Computed values

amorphous SiO2 with 4.1 OH per nm², reaction [C2F3O2]* + Mo(CO)6 → [C2F3O2]Mo(CO)5* + CO at a full inhibitor layer of CF3COOH (bound by CF3COOH + OH* → C2O2F3* + H2O; 3.4 per nm²), 1.45 nm² cell, gas at 10 Pa; transition-state theory on HSE06-D3(BJ)//r²SCAN+rVV10 (remark: not checked against measurements; an unconfirmed saddle; one patch of a glass that a learned potential made; the slab has a lower form; with estimated vibrations); Arrhenius activation energy of the surface reaction starting from the adsorbed state at 250 °C 1.46 eV; log10 of the surface reaction rate constant relative to the adsorbed state, k in s⁻¹, T = 250 °C -1.3; decadic logarithm of the reverse reaction rate constant, k in s⁻¹, at 250 °C 8.5; lg of the reactive collision probability at the surface at 250 °C -13.8
amorphous Si3N4 with 4.3 NH2 and 4.3 NH per nm², reaction N-H* + Ru(EtCp)2 → N-Ru(EtCp)* + EtCpH (Ru(EtCp)2 = bis(ethylcyclopentadienyl)ruthenium) at a full inhibitor layer of benzotriazole (bound by benzotriazole + NH2* → C6H4N3* + NH3; 3.4 per nm²), less one molecule per cell,, 1.16 nm² cell, gas at 10 Pa; transition-state theory on optB88-vdW//r²SCAN+rVV10 (remark: not checked against measurements; its edge-sharing tetrahedra may be unusually reactive; one patch of a glass that a learned potential made; the slab has a lower form; with estimated vibrations); Arrhenius activation energy of the surface reaction starting from the adsorbed state at 250 °C 2.73 eV; log10 of the surface reaction rate constant relative to the adsorbed state, k in s⁻¹, T = 250 °C -13.4; decadic logarithm of the reverse reaction rate constant, k in s⁻¹, at 250 °C 5.9; k_B T² d ln k_des/dT for the gaseous product at 250 °C 0.84 eV; log10 k in s⁻¹ for the product desorption step at 250 °C 10.3; lg of the reactive collision probability at the surface at 250 °C -19.4